DFT results

crystal  symmetry  system  method  remark  result
gaseous CH3CHF2  -  name: 1,1-difluoroethane  PBE0-D3(BJ)//ωB97X-D3(BJ)  -  ionisation energy (vertical) 12.32 eV; adiabatic ionization energy 11.43 eV
CH3CH2O adsorbed on ethylbenzene-precovered Ru(0001) (1.3 PhEt/nm²)  -  1.59 nm² cell, PhEt: ethylbenzene  RPBE//rev-vdW-DF2  the same calculation in rev-vdW-DF2 missed its lab check on clean surfaces  formation energy relative to CH4(g), H2O(g) and H2(g) 2.03 eV
Co3C  Pnma  -  r2SCAN+rVV10//rev-vdW-DF2  not checked against measurements  formation free energy at 200 °C including harmonic vibrational contributions 0.168 eV atom⁻¹; formation free energy at 300 °C including harmonic vibrational contributions 0.166 eV atom⁻¹; formation free energy at 400 °C including harmonic vibrational contributions 0.163 eV atom⁻¹
amorphous InGaZnO4 (a-InGaZnO4)  -  O atom (of a hydroxyl; neighbours Ga at 2.00 Å (which has 5 O), In at 2.28 Å (5 O); H at 0.982 Å; 0.98 Å from the defect) at interstitial H (charge +1; as a hydroxyl; nearest metals Ga at 2.4 Å, In at 2.6 Å, Ga at 2.8 Å, Ga at 2.9 Å and Zn at 3.0 Å)  r2SCAN ΔSCF  a learned potential made the glass; includes a lasting rearrangement of the glass; without the cell's charged background, about 0.2 eV higher per unit of positive charge  O 1s core-level binding energy shift relative to the O average in the defect-free film 0.90 eV
beryllium-doped ZrO2 in the polar Pca2_1 phase, Be on 3.12% of cation sites with compensating V_O on 1.56% of O sites  -  (001) film at +2% biaxial strain, one quasi-random Zr31BeO63 cell  PBEsol  not checked against measurements  calculated bandgap (counting any defect levels) 3.64 eV
Si-terminated (210) surface of TiSi (indexed with b < c < a) with a layer of adsorbed Cl atoms  -  0.97 nm² cell  rev-vdW-DF2  at best metastable in rev-vdW-DF2; may be far too high, as forms that rebuild the surface were set aside  eΦ at an adsorbate coverage of 13.3 per nm² 5.71 eV; mean Bader charge per adsorbate at 13.3 per nm² -0.59 e
β-Si3N4  P63/m  interstitial Ta, in its lowest form at each charge  HSE06  the supercell may bias an open shell's anisotropy; not checked against measurements  Fermi level above EV at which the stable charge state changes between +1 and 0, for a hydrostatic volume change of -1.5% 3.738 eV; Fermi level above EV at which the stable charge state changes between +1 and 0, for a hydrostatic volume change of +1.5% 3.729 eV; (+1/0) charge transition level above the VBM at -2% biaxial strain in the (001) plane 3.530 eV; (+1/0) charge transition level above the VBM at +2% biaxial strain in the (001) plane 3.915 eV; (+1/0) charge transition level above the VBM at -1% strain under uniaxial stress along [100], most favorable defect orientation 3.731 eV; (+1/0) charge transition level above the VBM at +1% strain under uniaxial stress along [100], most favorable defect orientation 3.803 eV
*CHOH → *HCO + *H over Co(0001)  -  -  harmonic transition-state theory on optB88-vdW//rev-vdW-DF2  the same calculation in rev-vdW-DF2 missed its lab check on barriers  log10 of the forward rate coefficient in s⁻¹ at 200 °C 7.0; log10 of the forward rate coefficient in s⁻¹ at 300 °C 8.1; log10 of the forward rate coefficient in s⁻¹ at 400 °C 8.9; log10 kb (s⁻¹ per site, unit coverages) at 300 °C 3.1
monoclinic HfO2  -  H-vacancy pair (H(i)–V(O)), charge -1, on the O site with 4 Hf at 2.14 to 2.25 Å  r2SCAN  such values missed their lab check  initial-state O 1s core-level binding-energy shift relative to the perfect crystal (single atom 2.4 Å from the defect center, lower value of the 2 inequivalent sites at that distance) -0.44 eV; initial-state O 1s core-level binding energy shift relative to the pristine crystal for an atom 2.4 Å from the defect center (higher value of 2 inequivalent site types at that distance) -0.18 eV; initial-state O 1s core-level binding-energy shift relative to the perfect crystal (single atom 2.7 Å from the defect center, lower value of the 2 inequivalent sites at that distance) -0.21 eV; initial-state O 1s core-level binding energy shift relative to the pristine crystal for an atom 2.7 Å from the defect center (higher value of 2 inequivalent site types at that distance) -0.14 eV; initial-state contribution to the O 1s XPS binding-energy shift from the pristine crystal, averaged over 2 atoms 3.0 Å from the defect centre -0.20 eV; initial-state O 1s core-level binding-energy shift relative to the perfect crystal (single atom 3.1 Å from the defect center, lower value of the 2 inequivalent sites at that distance) -0.30 eV
bare Mo(110) surface  -  C atom (in CH3; bonded to 3 H, and to 3 Mo of the surface) of reacted SiMe3(NMe2) (split into C4H12NSi (on Mo) and CH3 (on Mo)), coverage 0.89 per nm²  RPBE ΔSCF on r2SCAN+rVV10 geometries  its lab check passed, but had no case like this; other products may be lower  binding energy of the C 1s photoemission line (zero at the Fermi level, calibrated using one measured line) 284.30 eV
clean (010)-oriented NiSi surface (Pnma convention, b shorter than a and c)  -  surface Ni atom (bonded to 4 Si, and to 2 C of the adsorbate; 0.2 Å above the adsorbate-free surface's top heavy atom) beside intact adsorbed pyridine, coverage 0.89 per nm²  RPBE ΔSCF on r2SCAN+rVV10 geometries  its lab check passed, but had no case like this; the thin slab distorts; the surface is metastable, as it has a lower form  XPS chemical shift of Ni 2p3/2 from the substrate component -0.50 eV
the gas-phase dissociation Hf(MeCp)Me(OMe) → Hf(MeCp)(OMe) + CH3  -  -  ωB97M-V//ωB97X-D3(BJ)  not checked against measurements; spin-contaminated  ΔE_diss(0 K) 3.05 eV
perovskite (SrTiO3)_4 cell with 1 Sr missing and Nb occupying 2 of the Ti positions  -  lowest arrangement found, stress-free, space group C2  r2SCAN+rVV10  not checked against measurements  max. O displacement from ideal site 0.22 Å
cubic InP  F-43m, No. 216  missing P atom, net spin 0 μB at charge +1 and 1 μB at charge 0  DD-r2SCAN + one-dimensional multiphonon theory with HSE06 coupling  one charge is never the lowest (negative U); other routes probably dominate; such values missed their lab check badly, and real capture can be far faster  electron capture cross section by direct multiphonon emission at 300 K for the defect in charge state +1 1.9e-14 cm²
Al2O3(0001) (α phase, clean surface)  -  ordered monolayer of the amine C6H7N (R-NH2 → RNH2*, R = phenyl), 3.41 molecules per nm², 2 per cell  rev-vdW-DF2  -  ⟨N_bonds⟩ (molecule–surface) 1 per molecule; average length of the bonds between the molecule's nitrogen and surface aluminum 2.02 Å
gaseous RuClBr2⁻  -  quintet, anion of: dibromochlororuthenium  ωB97X-D3(BJ)  -  harmonic vibrational frequency of mode 1 of 6 (ascending order) 48 cm⁻¹; harmonic vibrational frequency of mode 2 of 6 (ascending order) 60 cm⁻¹; harmonic vibrational frequency of mode 3 of 6 (ascending order) 73 cm⁻¹; harmonic vibrational frequency of mode 4 of 6 (ascending order) 204 cm⁻¹; harmonic vibrational frequency of mode 5 of 6 (ascending order) 244 cm⁻¹; harmonic vibrational frequency of mode 6 of 6 (ascending order) 319 cm⁻¹
bare Ru(0001) vs. a-HfO2 (6.7 OH/nm²)  -  initial uptake of (1-ethyl-1,4-cyclohexadiene)(ethylbenzene)ruthenium with no inhibitor, precursor at 10 Pa  transition-state theory on rev-vdW-DF2//r2SCAN+rVV10 (no better than guessing on published processes)  this method missed its lab check on sticking probabilities; first steps on ideal surfaces, not a film's selectivity; one patch of a glass that a learned potential made; the limits are for a further step that takes 1 s or no time; this approach missed its lab check on selectivity; uptake on HfO2 may be too low; uptake on Ru(0001) may be too high  lower limit of log10 r_uptake(Ru(0001)) − log10 r_uptake(HfO2) at 150 °C 11.0; lower limit of log10 r_uptake(Ru(0001)) − log10 r_uptake(HfO2) at 250 °C 10.2; lower limit of log10 r_uptake(Ru(0001)) − log10 r_uptake(HfO2) at 350 °C 9.6; upper limit of the common logarithm of the uptake rate on Ru(0001) divided by that on HfO2, 150 °C 14.1; upper limit of the common logarithm of the uptake rate on Ru(0001) divided by that on HfO2, 250 °C 15.3; upper limit of the common logarithm of the uptake rate on Ru(0001) divided by that on HfO2, 350 °C 16.1
3C-SiC (F-43m) with Bi on 3.12% of the C sites (1.5×10²¹ cm⁻³)  -  periodic array of neutral dopants, at the undoped r2SCAN lattice, no spin-orbit coupling  LAK on r2SCAN geometries  not checked against measurements  Fermi level referenced to the CBM in the charged, jellium-compensated undoped cell with as many conduction electrons 0.631 eV
Al/Ta co-substituted rutile TiO2 (1 Al and 1 Ta per 8 f.u., each replacing one Ti)  -  lowest arrangement found, (101) film clamped to the lattice of SnO2, space group P1, the ideal rutile cell's axes, single domain at 0 K and fixed strain  r2SCAN+rVV10 with PBEsol's Born charges and ε∞  this method missed its lab check; a very soft mode makes the permittivity uncertain normal to the film; for one orientation of the dopants; the cell is polar, so this may be a frozen ferroelectric's response; undoped rutile TiO2 comes out much too soft  average static permittivity ⟨εs⟩ 132; static k value in the film thickness direction 97.3; static κ along the a axis 177; static relative permittivity along the b axis 131; static permittivity εc 89.0
diamond cubic Si  Fd-3m, No. 227  Rh on a lattice site, charge 0, spin 1/2, about C3v symmetry, nucleus: Si with 1 Rh at 2.30 Å and 3 Si at 2.35 to 2.39 Å, 3.9 Å from the atom with the most spin, mean of 3 alike  r2SCAN on HSE06 geometries  sensitive to the k-mesh; the isotropic part lacks core polarization  isotropic HFCC of ²⁹Si -4.51 MHz; anisotropic part b of the silicon-29 hyperfine interaction (where A∥ = a + 2b) -2.53 MHz
bare W(110) versus amorphous SiO2 with 4.1 OH per nm²  -  initial uptake of tetrakis(ethylmethylamido)hafnium with no inhibitor, precursor at 10 Pa  transition-state theory on optB88-vdW//r2SCAN+rVV10 (no better than guessing on published processes)  r2SCAN+rVV10 missed its lab check on sticking probabilities; first steps on ideal surfaces, not a film's selectivity; one patch of a glass that a learned potential made; the slab has a lower form; this approach missed its lab check on selectivity; uptake on SiO2 may be too high; uptake on W(110) may be too high  log10 of the relative uptake rate on W(110) versus SiO2 at 150 °C 0.0; log10 of the relative uptake rate on W(110) versus SiO2 at 250 °C 0.0; log10 of the relative uptake rate on W(110) versus SiO2 at 350 °C 0.0
dissociative attachment process e + AsClBr2 → Br⁻ + AsClBr in the gas phase  -  -  CCSD(T)//ωB97X-D3(BJ)  not checked against measurements  thermochemical threshold at 0 K -0.76 eV
α-cristobalite SiO2(101) with 4.9 single silanols per nm²  -  C atom (in C12H16HfN; bonded to 3 C and Hf; one of 2 alike) of the adsorbed product of the step O-Hf(MeCp)2(OMe)* + NH3 → O-Hf(MeCp)2(NH2)* + MeOH (earlier: Hf(MeCp)2Me(OMe) binds at O-H and loses Me as CH4), coverage 0.61 per nm²  r2SCAN ΔSCF on r2SCAN+rVV10 geometries  not checked against measurements; the product may have lower forms  core-level C 1s binding-energy shift (relative to C bonded to 3 C and Hf in gaseous Hf(MeCp)2Me(OMe)) 0.47 eV; initial-state part of the C 1s shift (relative to C bonded to 3 C and Hf in gaseous Hf(MeCp)2Me(OMe)) 0.96 eV; final-state (screening) part of the C 1s shift (relative to C bonded to 3 C and Hf in gaseous Hf(MeCp)2Me(OMe)) -0.49 eV
W adatom on W(110) (bcc)  -  ideal cut  r2SCAN + transition-state theory with r2SCAN vibrations  this method missed its lab check  lg D_defect (D in cm²/s, 300 °C, ⊥ [001]) -11.0; base-10 logarithm of the surface mass-transport diffusivity δD (cm³/s) perpendicular to [001] at 100 °C -40.5; base-10 logarithm of the surface mass-transport diffusivity δD (cm³/s) perpendicular to [001] at 300 °C -29.8; base-10 logarithm of the surface mass-transport diffusivity δD (cm³/s) perpendicular to [001] at 400 °C -26.9
H interstitial in amorphous Ga-Zn-O (Ga:Zn = 1:1)  -  162-atom sample no. 1, Fermi level at the conduction band minimum, against ½H2  HSE06 (relaxed in HSE06)  a learned potential made the glass; not checked against measurements; includes a lasting rearrangement of the glass  formation energy of a hydroxyl with two nearby trapped electrons at the most stable site in charge state -1 -0.06 eV
reaction Ti(N(CH3)2)3Cp(g) + 2 SiH2Cl2(g) → TiSi2(s) + CpH(g) + 3 CH3NCH2(g) + H2(g) + 4 HCl(g)  -  -  CCSD(T) with measured sublimation enthalpies and rev-vdW-DF2's formation energy of the solid  -  ΔH(298 K) of reaction 6.45 eV
Ta2 cluster on freestanding monolayer MoS2 with one in 16 top S atoms missing  -  -  r2SCAN+rVV10  this method missed its lab check; reactions weren't searched for, so a lower one may exist  energy of the surface-bond-breaking configuration relative to the lowest-energy intact configuration -0.80 eV
3C-SiC  F-43m  Pb on Si's site, neutral, 1e20 defects/cm³  r2SCAN + T-matrix and Boltzmann transport  this method missed its lab check  kL (T = 300 K, boundary scattering length 20 nm) 31.3 W/m-K; kL (T = 300 K, boundary scattering length 100 nm) 70.3 W/m-K; kL (T = 300 K, boundary scattering length 1000 nm) 108 W/m-K
dissociation of adsorbed SiBr2I into SiBrI* and Br* on Si-terminated Mo3Si(110)  -  -  harmonic transition-state theory on rev-vdW-DF2  this method missed its lab check on barriers  log10 of the forward rate coefficient in s⁻¹ at 200 °C 10.1; log10 of the forward rate coefficient in s⁻¹ at 300 °C 10.6; log10 of the forward rate coefficient in s⁻¹ at 400 °C 10.9; log10 kb (s⁻¹ per site, unit coverages) at 300 °C 11.1
bare GaP(110)  -  recoil ejection of P from the surface, kick along the outward normal to the P atom, which has 3 P-Ga bonds to the surface and lies 0.01 Å below the highest atom, 1.25 nm² cell at 0 K  r2SCAN  not checked against measurements  unrelaxed removal energy of neutral P (all atoms fixed) 6.26 eV
pseudomorphic Pt bilayer on the Ir(111) surface  -  -  r2SCAN+rVV10  the added element's arrangement is assumed  εd (surface-layer Pt, EF = 0) -2.44 eV
removal of the CH3C(O)CHC(CH2)O ligand from adsorbed Pt(CH3C(O)CHC(CH2)O) on Pt(111) to form Pt* + CH3C(O)CHC(CH2)O*  -  -  rev-vdW-DF2  this method missed its lab check  energy barrier for the surface reaction from the adsorbed initial state 0.97 eV